We ran HSE06 on r²SCAN geometries on an O atom (bonded to 1 Ga and 3 Zn; 1.71 Å from the defect) at interstitial H (charge +1; as a hydroxyl; nearest metals Ga at 2.3 Å, Zn at 2.5 Å, Zn at 2.6 Å, Ga at 2.6 Å and Zn at 2.8 Å) in amorphous InGaZnO4 (cooled at 270 K/ps) (remark: such values missed their lab check; a learned potential made the glass; includes a lasting rearrangement of the glass) and found that its quadrupole coupling C_Q of ¹⁷O is -1.66 MHz.